Calculated properties

* CrFeCoCd in F$\bar{4}$3m: r²SCAN (remark: doubtful: it includes the strain energy of another functional's geometry) ΔH$_{f}$ 0.39 eV/atom
* NbHf$_{7}$Si$_{8}$ in Pmmm: MS2 (remark: doubtful: it includes the strain energy of another functional's geometry) ΔH$_{f}$ -0.36 eV/atom
* YSc4InN6 in C2/m: MACE-MPA-0+D3(BJ) (machine-learned potential) ΔH$_{f}$ -1.69 eV/atom
* YGa$_{2}$AlO$_{6}$ in Cm: PBE (remark: doubtful: it includes the strain energy of another functional's geometry) ΔH$_{f}$ -2.50 eV/atom
* Sc$_{2}$GeSiO$_{7}$ in Cm: r2SCAN+D3(BJ)-ATM ΔH$_{f}$ -3.13 eV/atom
* MnPdCo$_{2}$ in P4mm: MACE-MPA-0 (machine-learned potential) ΔH$_{f}$ 0.05 eV/atom
* Ni$_{2}$InAs in Pmn2$_{1}$: PBE (remark: doubtful: it includes the strain energy of another functional's geometry) ΔH$_{f}$ -0.16 eV/atom
* MnFeCo3Ni3 in R-3m: SevenNet-0 (machine-learned potential) ΔH$_{f}$ -0.02 eV/atom